DFT results

* antimony in silver at −0.5 GPa and 405 °C: PBEsol (remark: positive pressure is hydrostatic tension) binding energy of the solute–vacancy pair 0.225 eV, exchange activation energy 0.515 eV, ν$_0$ 2.10 THz